ordered Sn0.5Ge0.25Si0.25 [C2, monoclinic] ([100] axis strained uniaxially by -1.2%) was studied in DFT-PBEsol, where its average DOS within approximately ±0.2 eV of the Fermi level equals 0.020 states/eV per atom, its strain energy equals 1.133 meV atom⁻¹ and its uniaxial stress σ (positive in tension) equals -1.104 GPa.
Within HSEsol, C2 Ta2 Ti1 [Immm, orthorhombic] (lattice fixed to that of HfTa2C2) is found to have an average DOS within approximately ±0.2 eV of the Fermi level of 0.276 states/eV per atom.
Within r2SCAN+rVV10, F1 Se2 Ta1 [Imma, orthorhombic] is found to have an average DOS within approximately ±0.2 eV of the Fermi level of 0.187 states/eV per atom.
Cu1 Ni1 Sr2 [R3m, rhombohedral] was studied in rSCAN, where its average DOS within approximately ±0.2 eV of the Fermi level equals 0.741 states/eV per atom.